{"compound": "half-Heusler ThRhSb", "method": "HSE06", "calculated VBM–CBM gap [eV]": 1.2}
{"compound": "Mn3NiZnGa", "space_group": "Immm", "method": "r2SCAN", "maximum local magnetic moment [μ_B]": 3.75, "μ_0M_s [T]": 1.72, "unsigned degree of spin polarisation at EF [%]": 10, "E(lowest non-FM order) − E(FM) [meV per magnetic atom]": 25}
{"compound": "Ba-Hg-Sn compound BaHgSn", "space_group": "P6₃mc", "method": "r2SCAN+rVV10", "ρ [g cm⁻³]": 7.59, "energy of cohesion [eV per atom]": 2.86, "DOS at EF [per eV per atom]": 0.08}
{"compound": "Cs2NaAlBi2", "space_group": "Ibam", "method": "HSE06", "calculated VBM–CBM gap [eV]": 1.2}
{"compound": "KMn(SeO3)2", "space_group": "P-1", "method": "r2SCAN+U", "maximum local magnetic moment [μ_B]": 3.41, "μ_0M_s [T]": 0.30, "E(lowest non-FM order) − E(FM) [meV per magnetic atom]": 2}
{"compound": "cesium potassium europium fluoride Cs₂KEuF₆", "space_group": "Fm3̄m", "method": "r2SCAN", "maximum local magnetic moment [μ_B]": 5.87, "μ_0M_s [T]": 0.32, "E(lowest non-FM order) − E(FM) [meV per magnetic atom]": 0.0}
{"compound": "KPaO3", "space_group": "Pm-3m", "method": "r2SCAN", "G-modulus [GPa]": 68, "elastic modulus (E) [GPa]": 176}
{"compound": "calcium actinium vanadium oxide CaAcV₂O₆", "space_group": "Pmc2₁", "method": "r2SCAN", "formation energy per atom [eV per atom]": -3.2}
{"compound": "francium cesium scandium bromide Fr₂CsScBr₆", "space_group": "Fm3̄m", "method": "r2SCAN+rVV10", "atomic volume [Å3/atom]": 42}
{"compound": "Be₉BO₉N", "space_group": "P3m1", "method": "r2SCAN", "formation energy per atom [eV per atom]": -2.8}
{"compound": "cobalt platinum oxide CoPtO₄", "space_group": "Pmn2₁", "system": "double counting: fixed, kelvin: 600", "method": "PBEsol+DMFT at 600 K with a fixed double counting, paramagnetic", "PM-state E_gap (DMFT) [eV]": 0.0, "m*/m_band (DMFT)": 1.6, "DMFT-calculated electronic heat capacity coefficient per f.u. [mJ/(mol K²)]": 20.9, "largest screened local moment along one axis from paramagnetic DMFT [μ_B]": 0.5, "maximum instantaneous local moment along a single axis (DMFT) [μ_B]": 1.43}
{"compound": "P4S3", "space_group": "Pnma", "method": "r2SCAN+D4", "formation energy per atom [eV per atom]": -0.2, "experiment": "P4S3 (orthorhombic, Pnma): formation enthalpy -154.4 kJ/mol (298 K)"}
{"compound": "cesium mercury thallium arsenide CsHg₂TlAs₂", "space_group": "P3̄m1", "method": "r2SCAN+rVV10", "formation energy per atom [eV per atom]": -0.2}
{"compound": "CdIn₂Te₂Se₂", "space_group": "C2", "method": "r2SCAN", "atomic volume [Å3/atom]": 33}
{"compound": "NaLuCr2O8", "space_group": "I-4", "method": "r2SCAN", "formation energy per atom [eV per atom]": -2.3}
{"compound": "cesium rubidium thallium bromide Cs₂RbTlBr₆", "space_group": "Fm3̄m", "method": "r2SCAN+rVV10", "magnetic moment per atom [Bohr magnetons per atom]": 0.0}
{"compound": "rhodium telluride Rh₆Te", "space_group": "P4/mmm", "method": "PBE", "K0 [GPa]": 183}
{"compound": "Na6Si2O7", "space_group": "P1", "method": "r2SCAN", "atomic volume [Å3/atom]": 13}
{"compound": "barium germanide Ba₂Ge", "space_group": "Pnma", "method": "HSE06", "calculated VBM–CBM gap [eV]": 0.3}
{"compound": "cobalt tungsten fluoride CoWF₆", "space_group": "C2", "method": "r2SCAN+U", "maximum local magnetic moment [μ_B]": 2.64, "μ_0M_s [T]": 0.11, "E(lowest non-FM order) − E(FM) [meV per magnetic atom]": -23}
{"compound": "CaCu5-type EuCu₅", "method": "r2SCAN", "formation energy per atom [eV per atom]": -0.1}
{"compound": "γ-ZrH", "method": "r2SCAN", "formation energy per atom [eV per atom]": -0.5}
{"compound": "lithium iron nitride Li₂FeN", "space_group": "P6/mmm", "method": "r2SCAN", "magnetic moment per atom [Bohr magnetons per atom]": 0.0}
{"compound": "rubidium iron chloride Rb₃Fe₂Cl₉", "space_group": "P6₃mc", "method": "HSE06+D3", "maximum local magnetic moment [μ_B]": 4.01, "μ_0M_s [T]": 0.00, "E(lowest non-FM order) − E(FM) [meV per magnetic atom]": -64}
{"compound": "zirconium nickel silicide Zr₂Ni₃Si", "space_group": "P6₃/mmc", "system": "compare: mixture", "method": "RPBE against the same mixture", "energy above the competing-phase mixture (RPBE) [meV per atom]": 57}
{"compound": "calcium nickel silicide CaNiSi₂", "space_group": "Cmcm", "method": "r2SCAN", "magnetic moment per atom [Bohr magnetons per atom]": 0.0}
{"compound": "cesium barium strontium chloride Cs₂BaSrCl₆", "space_group": "P2₁/c", "system": "without spin polarization", "method": "r2SCAN", "ρ [g cm⁻³]": 3.09, "energy of cohesion [eV per atom]": 3.93}
{"compound": "calcium lanthanum arsenide Ca₅La₃As₆", "space_group": "R3", "method": "r2SCAN", "ρ [g cm⁻³]": 4.72, "E_hull (compound itself excluded from the hull) [meV per atom]": 48, "energy of cohesion [eV per atom]": 4.31, "DOS at EF [per eV per atom]": 0.64}
{"compound": "ScNiAs", "space_group": "Pnma", "method": "HSE06", "calculated VBM–CBM gap [eV]": 0.0}
{"compound": "CaAlSiH", "space_group": "P3m1", "method": "r2SCAN+rVV10", "formation energy per atom [eV per atom]": -0.5}
{"compound": "NaCeO2", "space_group": "I41/amd", "method": "r2SCAN", "atomic volume [Å3/atom]": 16}
{"compound": "NaPdPtZn3", "space_group": "P-6m2", "method": "r2SCAN", "calculated VBM–CBM gap [eV]": 0.0}